{"formula": "C32H30O8S2", "sg": "P-1", "case": "at 1 GPa", "xc": "HSE06+D3(BJ)", "remark": "doubtful: the result may have an error that comes from the set-up or the analysis", "conduction-band effective mass [mₑ]": 3.77}
{"formula": "PtZr₃S₆Se₂", "sg": "R3̄m", "case": "-1.6% uniaxial strain along [0001]", "xc": "r2SCAN", "atomic volume [Å^3/atom]": 23}
{"formula": "SbInO₃", "sg": "Pnma", "xc": "PBEsol+D3", "calculated E_gap [eV]": 1.6}
{"formula": "Hf₆ScGaN", "sg": "F4̄3m", "xc": "PET-OMat-S (machine-learned potential)", "atomic volume [Å^3/atom]": 19}
{"formula": "Ge9Si2C", "sg": "P3m1", "xc": "PBEsol+D3(BJ)", "density of states within about 0.4 eV of the Fermi energy [states/eV per atom]": 0.100}
{"formula": "IrS₂", "sg": "P4₂/mnm", "observed": "IrS2 (Pnma): formation enthalpy -138 kJ/mol", "xc": "r2SCAN", "formation energy from the elements [eV/atom]": -0.3}
{"formula": "Pb₂CoWO₆", "sg": "Fm3̄m", "xc": "PBEsol", "atomic volume [Å^3/atom]": 12}
{"formula": "Sn₂Zn₃S₃Se₂", "sg": "R3m", "xc": "r2SCAN", "density of states within about 0.2 eV of the Fermi energy [states/eV per atom]": 0.114}
{"formula": "Ca₃Ta₂O₃Se₄", "sg": "P6₃", "case": "on the lattice of Ca3Ta2O3S4", "xc": "PBEsol", "bulk modulus K [GPa]": 86}
{"formula": "ScInPbBr₆", "sg": "P312", "xc": "LDA", "remark": "doubtful: it includes the strain energy of another functional's geometry", "formation energy from the elements [eV/atom]": -1.5}
{"formula": "SrSnO₃", "sg": "Imma", "case": "-2% biaxial strain in the (100) plane", "xc": "LMBJ", "conduction-band effective mass [mₑ]": 0.38}
{"formula": "NiAs-type BeSe", "xc": "r2SCAN", "atomic volume [Å^3/atom]": 15}
{"formula": "LiSb3O4Br2", "sg": "Amm2", "case": "-2% biaxial strain in the (100) plane", "xc": "MACE-MPA-0 (machine-learned potential)", "atomic volume [Å^3/atom]": 18}
{"formula": "ordered GeS₀.₂₅Se₀.₅Te₀.₂₅", "sg": "P2/m", "xc": "PBEsol", "atomic volume [Å^3/atom]": 22}
{"formula": "Ti₆CoPt", "sg": "I4/mmm", "case": "-2% biaxial strain in the (001) plane", "xc": "HSE06", "total energy per atom referenced to zero strain [meV atom⁻¹]": 5.898, "mean in-plane stress (negative in compression) [GPa]": -2.174}
{"formula": "SeO2", "sg": "P42/mbc", "case": "at 4.5 GPa", "xc": "DD-RSH-CAM", "calculated E_gap [eV]": 6.3}
{"formula": "MnNi₂Al₃", "sg": "P4/mmm", "xc": "HSE06", "remark": "doubtful: the cell isn't fully relaxed", "total magnetic moment per atom [μ_B/atom]": 0.0}
{"formula": "SrMg2Ta2O8", "sg": "R3m", "case": "on the lattice of SrMg2V2O8", "xc": "PBE0", "calculated E_gap [eV]": 5.7}
{"formula": "MnTiBr₆", "sg": "R3̄", "xc": "PBEsol", "atomic volume [Å^3/atom]": 26}
{"formula": "TiTa₂Al₂", "sg": "P4/mbm", "case": "on the lattice of TiMo2Al2", "xc": "PBEsol", "density of states within about 0.2 eV of the Fermi energy [states/eV per atom]": 0.629, "Hill-averaged shear modulus GH [GPa]": 127.9, "Hill-averaged Young's modulus [GPa]": 321.6, "C11 [GPa]": 370.1, "C12 [GPa]": 114.7, "C13 [GPa]": 176.7}
{"formula": "InBi₃STe₅", "sg": "Cm", "xc": "rVV10", "formation energy from the elements [eV/atom]": -0.3}
{"formula": "TiRhCoGa", "sg": "F-43m", "xc": "PBEsol", "remark": "not the ground state", "ΘD (elastic) [K]": 366.1}
{"formula": "Hg₃Zn₃S₂Se₄", "sg": "P3m1", "xc": "HSE06", "formation energy from the elements [eV/atom]": -0.5}
{"formula": "Cu2CdHfSe4", "sg": "P1", "xc": "SG4", "remark": "doubtful: the gap is so narrow that the bands may be inverted", "conduction-band effective mass [mₑ]": 0.31}
{"formula": "FeNi₃S₄", "sg": "P4̄3m", "case": "+2% biaxial strain in the (001) plane", "xc": "MACE-MPA-0 (machine-learned potential)", "total energy per atom referenced to zero strain [meV atom⁻¹]": 4.744, "mean in-plane stress (negative in compression) [GPa]": 2.167}
{"formula": "PAt₃", "sg": "R3̄", "case": "-0.75% biaxial strain in the (0001) plane", "xc": "HSE06+D3(BJ)", "atomic volume [Å^3/atom]": 36}
{"formula": "Mn₄Pt₂CuAg", "sg": "C222", "case": "+3% biaxial strain in the (001) plane, other dimensions held", "xc": "HISS", "density of states within about 0.2 eV of the Fermi energy [states/eV per atom]": 0.287, "spin polarization P close to the Fermi level [%]": -1.56, "largest atomic spin magnetic moment [μ_B]": 4.490}
{"formula": "Cu4S3", "sg": "I41/amd", "xc": "PBEsol", "atomic volume [Å^3/atom]": 19}
{"formula": "Zn2Cd3Hg3Se2Te6", "sg": "P1", "xc": "MACE-MPA-0 (machine-learned potential)", "bulk modulus K [GPa]": 37}
{"formula": "CsCaP", "sg": "P4/nmm", "xc": "PBEsol", "reciprocal of the direction-averaged inverse hole effective mass [mₑ]": 1.020, "Hill-averaged shear modulus GH [GPa]": 12.65, "Hill-averaged Young's modulus [GPa]": 32.30, "C11 [GPa]": 50.15, "C12 [GPa]": 8.28}
{"formula": "K₅HF₄", "sg": "R3̄m", "xc": "PET-MAD-S 1.6 (machine-learned potential)", "Hill-averaged shear modulus GH [GPa]": 18.77, "Hill-averaged Young's modulus [GPa]": 46.36, "C11 [GPa]": 53.26, "C12 [GPa]": 14.71, "C13 [GPa]": 19.53, "C33 [GPa]": 48.12}
{"formula": "AuBiAs", "sg": "P2₁3", "xc": "PET-OMAD-S (machine-learned potential)", "Hill-averaged shear modulus GH [GPa]": 22.08, "Hill-averaged Young's modulus [GPa]": 60.88, "C11 [GPa]": 118.3, "C12 [GPa]": 66.08, "C44 [GPa]": 19.75, "ν_VRH": 0.379}